Simulation summary

Within DFT-PBEsol, Tl2O6BrCl [R3m] is found to have an isotropic aggregate V_S of 1.290 km/s and a Debye temperature from elastic constants of 165.1 K.
Within DFT-PBEsol, Ba2RuZnO6 [Fm-3m] (remark: not the ground state) is found to have a longitudinal acoustic velocity (polycrystalline average) of 5.679 km/s, an isotropic aggregate V_S of 2.978 km/s and a Debye temperature from elastic constants of 423.3 K.